| Compound | Symmetry | Case | Functional | Remark | Result |
|---|---|---|---|---|---|
| MgTi2O4 | Fd-3m | +1% uniaxial strain along [001] | r2SCAN | - | N(E) within ~0.4 eV of EF 0.593 states/eV per atom; strain energy per atom 0.474 meV per atom; uniaxial stress (+ tensile, − compressive) 1.413 GPa |
| NbPdSi | Pnma | - | MS1 | - | N(E) within ~0.4 eV of EF 0.533 states/eV per atom |
| NiCuZnAl | Cmm2 | - | PBEsol | - | N(E) within ~0.4 eV of EF 0.360 states/eV per atom |
| Ti4Rh3Au5 | C2/m, #12 | - | LDA | - | N(E) within ~0.4 eV of EF 1.000 states/eV per atom |
| CuTi2SbP2 | Pmm2, #25 | - | HSE06 | - | N(E) within ~0.4 eV of EF 0.379 states/eV per atom; energy relative to the composition-weighted average of CuTi2Sb3 and CuTi2P3 in their P-4m2 forms 98.23 meV per atom |
| VSiGe | P3212, #153 | - | PBEsol | - | N(E) within ~0.4 eV of EF 0.495 states/eV per atom; ω_max(Γ) of the simulation cell 364.4 cm-1; energy relative to the composition-weighted average of VGe2 and VSi2 in their P6222 forms 30.92 meV per atom |
| SrAgF4 | I4/mcm, #140 | - | r2SCAN+D3(BJ) | - | N(E) within ~0.4 eV of EF 0.452 states/eV per atom |
| AgNi2Ga | P4/mmm, #123 | - | r2SCAN | - | N(E) within ~0.4 eV of EF 0.487 states/eV per atom; ω_max(Γ) of the simulation cell 268.8 cm-1 |
| In4Au4BiSb3 | P-43m | - | r2SCAN | doubtful | N(E) within ~0.4 eV of EF 0.518 states/eV per atom |
| ZrVCo | Imma, #74 | - | MS1 | - | N(E) within ~0.4 eV of EF 0.980 states/eV per atom |
| Y2VFeO2Se4 | C2/m | - | PBEsol+SOC | - | N(E) within ~0.4 eV of EF 0.720 states/eV per atom; largest local spin magnetic moment μ_spin 1.489 μ_B; max. abs. orbital moment on a single atom 0.108 μ_B; energy relative to the composition-weighted average of YVOSe2 and YFeOSe2 in their C2/m forms -42.05 meV per atom |
| Zr2VMo | R-3m, #166 | - | r2SCAN | - | N(E) within ~0.4 eV of EF 1.166 states/eV per atom; Voigt–Reuss–Hill shear modulus 39.14 GPa; modulus of elasticity (Hill average) 106.8 GPa; second-order elastic constant C11 187.8 GPa; second-order elastic constant C12 106.8 GPa; second-order elastic constant C13 104.7 GPa |